crystal & symmetry & case & functional & calculated lowest direct bandgap [eV] \\
\hline
NaAg$_3$HfS$_4$ (sodium silver hafnium sulfide) & P$\bar{4}$3m, No. 215 & +2.25% shear strain between [001] and [110] & TASK & 3.210 \\